Simulation summary

Q: What does HSE06 hybrid DFT give for PrGaO₃ (praseodymium gallium oxide) [R3̄c]?
A: The lattice thermal conductivity in its best direction at 300 K by the Boltzmann equation in HSE06 is 2.90 W/(m K).

Task: estimate the strained cells' stresses (r2SCAN) result for ordered ZnSe₀.₈S₀.₂ [R3m].
Answer: longitudinal modulus, as AMSET was given it 109 GPa